Simulation summary

Ni3SnS4 in C2 by r2SCAN => states at the Fermi level per eV per atom of its element (Ni 3d) 0.34, states at the Fermi level per eV per atom of its element (Sn 5s) 0.013, states at the Fermi level per eV per atom of its element (Sn 5p) 0.032, states at the Fermi level per eV per atom of its element (S 3p) 0.082